First-principles data

[HSE06 on r²SCAN geometries] AlN (P6_3mc), B4 structure, fully relaxed (pure) shear in the (11-22)[11-2-3] system (remark: on a coarse k-mesh that may miss the band edges): band gap (at r2SCAN's highest stress) = 4.94 eV
[HSE06 on r²SCAN geometries] GaAs (F-43m), under hydrostatic tension (remark: on a coarse k-mesh that may miss the band edges): band gap (at r2SCAN's highest stress) = 0.00 eV
[dielectric-dependent range-separated hybrid r²SCAN] free-standing monolayer WS2 (2H) under 4% biaxial tension: calculated band gap = 1.91 eV
[hybrid DFT (HSE06)] (321) twin boundary in rutile TiO2 (remark: from thin grains and few k-points, so it can be tenths of an eV off; may depend on the cell's size; a lower structure may exist; the boundary is a wide layer): calculated band gap = 3.68 eV, highest occupied level relative to the bulk valence band maximum = -0.20 eV, lowest empty level relative to the bulk conduction band minimum = 0.07 eV
[DFT (r2SCAN)] Si (Fd-3m), sheared along [11-2] on the (111) plane with hydrostatic pressure held at 4 GPa, remaining stresses relaxed, stress and strain referenced to the hydrostatically compressed crystal (remark: on a coarse k-mesh that may miss the band edges): band gap (at r2SCAN's highest stress) = 0.00 eV
[DFT (r2SCAN)] NaCl (Fm-3m), cleavage along the (100) plane, interlayer spacing 2.80 Å at the cut, mixed Na/Cl termination on both faces (remark: on a k-mesh that may miss the band edges): calculated band gap (at a rigid opening of 1.4 Å) = 5.55 eV, calculated band gap (at a rigid opening of 1.9 Å) = 5.47 eV, calculated band gap (at a rigid opening of 2.6 Å) = 5.45 eV, calculated band gap (at a rigid opening of 3.6 Å) = 5.55 eV
[dielectric-dependent range-separated hybrid r²SCAN] free-standing monolayer SnO: calculated band gap = 5.62 eV
[DFT (r2SCAN)] Ge (Fd-3m), relaxed [100] tensile loading at a fixed hydrostatic pressure of −2 GPa, stress and strain measured from equilibrium at that pressure (remark: on a k-mesh that may miss the band edges): calculated band gap (at 0% tensile strain) = 0.00 eV, calculated band gap (at 1% tensile strain) = 0.00 eV, calculated band gap (at 2.5% tensile strain) = 0.00 eV, calculated band gap (at 5% tensile strain) = 0.00 eV, calculated band gap (at 7.5% tensile strain) = 0.00 eV, calculated band gap (at 10% tensile strain) = 0.00 eV